SrPtAs$_2$ (space group #63) was studied in BEEF-vdW, where its density of states within about 0.4 eV of the Fermi energy equals 0.342 states/eV per atom.
The (110) surface of Li2CdSb (space group Fm-3m) (4.7 Å film) was studied in DFT (LDA), where its density of states within about 0.2 eV of the Fermi energy equals 0.350 states/eV per atom.
Pb substituting for Ge in CaMnGe2O7 (space group C2) (1 in 6) was studied in HSEsol, where its computed widest DOS gap near the Fermi level E$_F$ equals 2.744 eV, its computed E$_{gap}$ (HOMO-LUMO) equals 2.744 eV, its net spin magnetic moment per cell equals 9 Bohr magnetons and its largest local magnetic moment (spin contribution) equals 2.717 Bohr magnetons.
Within DFT (PBEsol), the (110) surface of Ti2Ta2NbRu5 (space group P4/mmm) (8.6 Å film) is found to have a density of states within about 0.2 eV of the Fermi energy of 0.710 states/eV per atom.
The (11-20) surface of AcGaF6 (space group R-3m) (3.6 Å film) was studied in DFT (r2SCAN), where its E$_{surf}$ equals 0.52 J/m2.
Ga substituting for As in Y6MnAs2 (space group P31m) (1 in 6) was studied in PBEsol+DMFT, where its largest long-lived d-shell local moment in the paramagnetic state equals 0.898 Bohr magnetons and its maximum instantaneous local moment of a d shell equals 2.400 Bohr magnetons.
Within hybrid DFT (HSE06), the (10-10) surface of CoIn (space group P6/mmm) (10.4 Å film) is found to have an E$_{vac}$ − E$_F$ of 4.23 eV.
Within MACE-MPA-0 (machine-learned potential), a neutral phosphorus vacancy (site 2 of 7) in In$_7$AlP$_7$As (space group #6) (supercell size: 32 atoms, reference: pure elements) is found to have a formation enthalpy of 1.84 eV.
Within hybrid DFT (HSE06), neutral niobium on the molybdenum site in TaNbWMo (space group #35) (supercell size: 36 atoms, reference: pure elements) (remark: doubtful: it includes the strain energy of another functional's geometry) is found to have a formation enthalpy of 0.12 eV.
Within hybrid DFT (HSE06), the (110) facet of CoPt$_5$Ni$_4$ (space group #123) (5.7 Å thick) is found to have a net magnetic moment μ of 0.89 μB/atom.
Within hybrid DFT (HSE06), a neutral Lu vacancy (next to 2 S and 4 Se) in Lu4Se3S (space group Pm-3m) (32-atom cell) is found to have a density of states within about 0.4 eV of the Fermi energy of 0.370 states/eV per atom.
Within AM05, MgY$_2$Au (space group #123) (remark: doubtful: it includes the strain energy of another functional's geometry) is found to have a ΔH$_f$ of -0.46 eV/atom.
Within r2SCAN-L, Sn4SbAs2 (space group I-42m) (remark: doubtful: it includes the strain energy of another functional's geometry) is found to have a ΔH$_f$ of 0.00 eV/atom.
The (110) surface of RhCo (space group P4/mmm) (9.2 Å film) was studied in BEEF-vdW, where its density of states within about 0.2 eV of the Fermi energy equals 1.470 states/eV per atom, its spin polarisation of the electronic states near the Fermi level equals -51.84 % and its largest local magnetic moment (spin contribution) equals 2.077 Bohr magnetons.
Within DFT (PBEsol), the (100) facet of TeSe (space group #19) (9.5 Å thick) is found to have a mean nearest-neighbour distance of 2.565 Å, a film thickness measured between the outermost atomic centers of 7.631 Å and a shortest nearest-neighbor distance of 2.358 Å.
Within v2-sregTM, the (11$\bar{2}$0) facet of MgCd$_2$Sn$_2$Se$_5$ (space group #160) (8.1 Å thick) is found to have an ionization potential of 5.00 eV.
Within HISS, a (10-10) film of CaAg2In (about 8 Å thick (on the ordered crystal's own axes), with Cu for the outermost Ag) is found to have a density of states within about 0.2 eV of the Fermi energy of 0.332 states/eV per atom.
Within hybrid DFT (HSE06), a (001)-oriented film of Ba$_2$CuP$_2$O$_8$ (~13 Å thick) (remark: not the ground state) is found to have an ionization potential of 6.71 eV.
A neutral lanthanum self-interstitial in LaPd$_4$Zn (space group #65) (supercell of 36 atoms) was studied in hybrid DFT (HSE06), where its density of states within about 0.4 eV of the Fermi energy equals 0.296 states/eV per atom.
Within vdW-DF, MnSnS$_3$ (space group #11) is found to have a density of states within about 0.4 eV of the Fermi energy of 0.328 states/eV per atom, a spin polarisation of the electronic states near the Fermi level of -14.29 % and a largest local magnetic moment (spin contribution) of 3.872 Bohr magnetons.
Co$_2$ZrSi$_2$ (space group #139) was studied in HSEsol, where its density of states within about 0.4 eV of the Fermi energy equals 0.300 states/eV per atom.
A (001)-oriented film of Na$_2$TiO$_3$ (~8 Å thick) was studied in DFT (PBEsol), where its conduction band minimum below the vacuum level equals 1.53 eV.
BaSr3Ta4Ir4 (space group I4mm) was studied in PET-MAD-S 1.6 (machine-learned potential), where its bulk modulus B$_0$ equals 55 GPa.
Within HSE06+D3(BJ), a neutral sulfur vacancy in AgAuS (space group #11) (supercell of 36 atoms) is found to have a computed widest DOS gap near the Fermi level E$_F$ of 1.460 eV and a computed E$_{gap}$ (HOMO-LUMO) of 1.460 eV.
Zr$_2$VAl$_3$ (space group #166) was studied in DFT (PBEsol), where its density of states within about 0.4 eV of the Fermi energy equals 0.900 states/eV per atom.
Within PET-OMAD-S (machine-learned potential), Ba$_3$Mo$_2$O$_9$ (space group #167) is found to have a stiffness matrix element C44 of 13.47 GPa, a highest Γ-point phonon frequency of the simulation cell of 820.4 cm⁻¹, a Hill-averaged Poisson ratio of 0.330, a longitudinal sound speed in the polycrystalline material of 4.282 km s⁻¹, a speed of sound (shear waves, polycrystal) of 2.156 km s⁻¹ and a θ$_D$ from elastic constants of 295.8 K.
Within DFT (LDA), Sr$_2$PdGa$_3$ (space group #187) is found to have a density of states within about 0.4 eV of the Fermi energy of 0.574 states/eV per atom.
Within DFT (PBEsol), W substituting for Ag in φ-AgIn2 (space group I4/mcm) (1 in 8) is found to have a density of states within about 0.4 eV of the Fermi energy of 0.486 states/eV per atom.
The (100) surface of IrIn3 (space group Pnma) (11.2 Å film) was studied in HSEsol, where its E$_{vac}$ − E$_F$ equals 4.40 eV.
Within PET-MAD-S 1.6 (machine-learned potential), CaMg$_2$S$_3$ (space group #164) (remark: without LO-TO splitting) is found to have a maximum zone-center phonon frequency (no LO-TO splitting) of 377 cm⁻¹.
Within DFT (r2SCAN), the (100) facet of Cd$_2$Zn$_3$S$_2$Se$_3$ (space group #44) (4.0 Å thick) is found to have an E$_{surf}$ of 0.35 J/m2.
Within DFT (r2SCAN), the (010) facet of TiTaO$_4$ (space group #13) (5.6 Å thick) is found to have an ionization potential of 4.31 eV.